Calculated properties

gaseous Rh(CH2CHCH2)2(CH3O) by ωB97X-D3(BJ) -> dipole moment 3.48 D
gaseous Hf(CH2SiH2CH2SiH2Cl)Cp2Cl by ωB97X-D3(BJ) -> dipole moment 4.91 D
gaseous Si(NMe2)2(NEtMe), name: bis(dimethylamido)(ethylmethylamido)silicon by ωB97M-V without VV10//ωB97X-D3(BJ) -> dipole moment 1.03 D
gaseous Ag(C10H22O5)(hfac) (C10H22O5 has SMILES COCCOCCOCCOCCOC), from the crystal with space group P21/c, 4 formula units per primitive cell by rev-vdW-DF2 -> dipole moment 7.80 D, mean Ag-O bond length 2.499 Å
gaseous GeCl4(OMe2) by PBE0-D3(BJ) -> dipole moment 1.82 D, HOMO energy -7.68 eV, calculated HOMO-LUMO gap 5.32 eV, zero-point energy 227.5 kJ/mol, standard entropy at 298 K 487 J/(mol K), harmonic wavenumber of the strongest infrared band 456 cm-1
single gas-phase pair of neutral Rb and Cs atoms, for the lowest state found, signed by the polarity of the cesium end by scalar-relativistic r2SCAN -> dipole moment (2.4 Å apart) 1.02 D, dipole moment (2.6 Å apart) 1.21 D, dipole moment (2.8 Å apart) 1.32 D, dipole moment (3 Å apart) 1.36 D, dipole moment (3.25 Å apart) 1.38 D, dipole moment (3.5 Å apart) 1.42 D
single gas-phase pair of neutral Kr and Nb atoms, for the lowest state found, signed by the polarity of the niobium end by scalar-relativistic r2SCAN -> dipole moment (2.2 Å apart) -1.42 D, dipole moment (2.4 Å apart) -1.61 D, dipole moment (2.6 Å apart) -1.66 D, dipole moment (2.8 Å apart) -1.58 D
gaseous HNO3, name: nitric acid by ωB97M-V without VV10//ωB97X-D3(BJ) -> dipole moment 2.38 D, mean static electronic polarizability 3.81 Å³
gaseous ZnCl2(C2H4), name: dichloro(ethylene)zinc by ωB97M-V without VV10//ωB97X-D3(BJ) -> dipole moment 3.78 D
gaseous Rh(PMe3), name: (trimethylphosphine)rhodium by ωB97M-V without VV10//ωB97X-D3(BJ) -> dipole moment 0.79 D
gaseous Ta(O)Me2, name: dimethyloxotantalum by ωB97M-V without VV10//ωB97X-D3(BJ) -> dipole moment 3.47 D
gaseous CHCCHO by PBE0-D3(BJ) -> dipole moment 2.94 D, HOMO energy -8.24 eV, calculated HOMO-LUMO gap 6.00 eV, zero-point energy 98.2 kJ/mol, standard entropy at 298 K 274 J/(mol K)
gaseous RuH2(CH2CHCHCH2)(CO)2 by ωB97X-D3(BJ) (remark: a species has a lower, rearranged form) -> dipole moment 3.32 D
gaseous SiF3CH3 by ωB97X-D3(BJ) -> dipole moment 2.43 D
gaseous TaF5(thf), thf: tetrahydrofuran by PBE0-D3(BJ) -> dipole moment 6.46 D, HOMO energy -9.13 eV, calculated HOMO-LUMO gap 7.66 eV, zero-point energy 343.4 kJ/mol, standard entropy at 298 K 481 J/(mol K), harmonic wavenumber of the strongest infrared band 636 cm-1
single gas-phase pair of neutral Be and Xe atoms, for the lowest state found, signed by the polarity of the xenon end by scalar-relativistic r2SCAN -> dipole moment (1.5 Å apart) 7.11 D, dipole moment (1.6 Å apart) 3.77 D, dipole moment (1.8 Å apart) 6.91 D, dipole moment (2 Å apart) 6.16 D, dipole moment (2.2 Å apart) 5.12 D, dipole moment (2.4 Å apart) 4.04 D
single gas-phase pair of neutral Sc and W atoms, for the lowest state found, signed by the polarity of the tungsten end by scalar-relativistic r2SCAN -> dipole moment (0.3 Å apart) 1.94 D, dipole moment (0.35 Å apart) 2.01 D, dipole moment (0.4 Å apart) 1.50 D, dipole moment (0.45 Å apart) 0.52 D, dipole moment (0.5 Å apart) -0.73 D, dipole moment (0.6 Å apart) -1.65 D
an isolated pair of neutral O and Ir atoms, lowest electronic state found, positive if the Ir end is positive by scalar-relativistic r2SCAN -> dipole moment (0.5 Å apart) -1.31 D, dipole moment (0.6 Å apart) -1.53 D, dipole moment (0.7 Å apart) -3.89 D, dipole moment (0.8 Å apart) -3.44 D, dipole moment (0.9 Å apart) -3.13 D, dipole moment (1 Å apart) -2.77 D
gaseous GaCl(OH)2, name: chlorodihydroxogallium by ωB97M-V without VV10//ωB97X-D3(BJ) -> dipole moment 1.16 D
gaseous Mo((CH3)3CN)2(N(CH3)2)(SiH3) by ωB97X-D3(BJ) -> dipole moment 2.65 D
gaseous Si(NCO)4 by PBE0-D3(BJ) -> dipole moment 0.01 D, HOMO energy -9.16 eV, calculated HOMO-LUMO gap 8.43 eV, zero-point energy 151.1 kJ/mol, standard entropy at 298 K 488 J/(mol K), harmonic wavenumber of the strongest infrared band 2404 cm-1
single gas-phase pair of neutral B and Mg atoms, for the lowest state found, signed by the polarity of the magnesium end by scalar-relativistic r2SCAN -> dipole moment (0.7 Å apart) 0.63 D, dipole moment (0.8 Å apart) 0.78 D, dipole moment (0.9 Å apart) 0.94 D, dipole moment (1 Å apart) 1.12 D, dipole moment (1.1 Å apart) 1.33 D, dipole moment (1.2 Å apart) 1.63 D
an isolated pair of neutral W and Bi atoms, lowest electronic state found, positive if the Bi end is positive by scalar-relativistic r2SCAN -> dipole moment (1.6 Å apart) 0.11 D, dipole moment (1.8 Å apart) -1.24 D, dipole moment (2 Å apart) -2.08 D, dipole moment (2.2 Å apart) -2.46 D, dipole moment (2.4 Å apart) -2.58 D
single gas-phase pair of neutral C and F atoms, for the lowest state found, signed by the polarity of the fluorine end by scalar-relativistic r2SCAN -> dipole moment (0.25 Å apart) -0.99 D, dipole moment (0.3 Å apart) -1.11 D, dipole moment (0.35 Å apart) -2.70 D, dipole moment (0.4 Å apart) -2.73 D, dipole moment (0.45 Å apart) -3.08 D, dipole moment (0.5 Å apart) -3.33 D